Formula & Space group & System & Functional & S vibrational energy ħω (lowest of three modes, frozen host lattice) [meV] & S vibrational energy ħω (middle of three modes, frozen host lattice) [meV] & Highest vibrational mode energy ħω of S (host atoms fixed) [meV] \\
\hline
Al$_{3}$Sc & Pm$\bar{3}$m & point defect S$_\text{i}$, lowest-energy site, S coordinated by 5 Al, host Al pushed off lattice sites & r²SCAN & 16 & 16 & 45 \\
CuAl2 & I4/mcm & S trapped at a vacancy of Al, S next to 4 Al and 2 Cu & r²SCAN & 26 & 28 & 32 \\